Formula & Case & Functional & Remark & Result \\
\hline
β-Si3N4(0001) with 6.0 OH and 6.0 NH per nm² & N atom (in C16H40N4Ta, which has no bond to the surface; bonded to C and Ta) of reacted Ta(NtBu)(NEt2)3 (turned into C16H40N4Ta (with H from the slab, with no bond to the surface)), coverage 0.67 per nm² & r2SCAN ΔSCF on r2SCAN+rVV10 geometries & its lab check passed, but had no case like this; the surface is metastable, as it has a lower form; other products may be lower & N 1s binding energy (referenced to the vacuum level of the adsorbate-free surface, calibrated to one measured line) 402.84 eV; XPS chemical shift of N 1s from the substrate component 0.01 eV; N 1s core-level shift excluding final-state screening, relative to the same line of the substrate 0.22 eV; ΔBE_final(N 1s) vs. substrate peak -0.21 eV \\
oxidative reaction of the HO2⁻ ion with the Ge–Ge linkage of GeH2(GeH3)–GeH3 (a molecular model of germanium) in aqueous medium & one-step oxidation, 1 extra explicit water, 1 M etchant & ωB97M-V/SMD//B3LYP-D4 & this method missed its lab check; with so few waters the separated reactants lie too high, so the etchant seems too reactive & free energy of the pre-reaction complex with respect to the isolated reactants at 25 °C 27.2 kJ/mol; ΔG‡ (separated-reactant reference), 2 Ge-O bonds form while Ge-Ge and O-O break, 25 °C 112.8 kJ/mol; G(product complex) − G(separated reactants) at 25 °C -316.9 kJ/mol \\